First-principles data

Formula & Symmetry & Case & Theory & E$_{vac}$ − E$_{CBM}$ [eV] \\
\hline
trigonal SrZn$_2$Sb$_2$ & P$\bar{3}$m1, #164 & (10$\bar{1}$1) facet, 13.8 Å slab & r2SCAN+D4 & 3.83 \\